Simulation summary

transition-state theory on ωB97M-V//r²SCAN+rVV10 predicts that the reaction O-H* + HfCp(NMe2)3 → O-Hf(NMe2)3* + CpH (HfCp(NMe2)3 = (cyclopentadienyl)tris(dimethylamido)hafnium) on (-111) facet of monoclinic HfO₂ bearing 2.3 terminal and 2.3 bridging hydroxyl (OH) groups per square nanometer (1.31 nm² cell, gas at 10 Pa) (remark: r2SCAN+rVV10 missed its lab check on sticking probabilities; a lower path may exist; with estimated vibrations) has a base-10 logarithm of the per-site net rate in s⁻¹ at 150 °C, assuming no competing reactions of 2.3, a base-10 logarithm of the per-site net rate in s⁻¹ at 250 °C, assuming no competing reactions of 1.2, a base-10 logarithm of the per-site net rate in s⁻¹ at 350 °C, assuming no competing reactions of 0.3 and a base-10 logarithm of the per-site net rate in s⁻¹ at 450 °C, assuming no competing reactions of -0.3.

transition-state theory on optB88-vdW//r²SCAN+rVV10 predicts that the reaction Mo(CO)5* + H2 → Mo(CO)4(H2)* + CO on wurtzite CoO(0001) with 5.7 bridging OH per nm² (a model of cobalt's native oxide), carrying the product of Mo(CO)6 → Mo(CO)5* + CO (1.40 nm² cell, gas at 10 Pa) (remark: not checked against measurements; a lower path may exist; the ligand could probably leave far faster unaided; this method nearly closes the oxide's gap) has a base-10 logarithm of the per-site net rate in s⁻¹ at 150 °C, assuming no competing reactions of -7.3, a base-10 logarithm of the per-site net rate in s⁻¹ at 250 °C, assuming no competing reactions of -4.7, a base-10 logarithm of the per-site net rate in s⁻¹ at 350 °C, assuming no competing reactions of -2.9 and a base-10 logarithm of the per-site net rate in s⁻¹ at 450 °C, assuming no competing reactions of -1.6.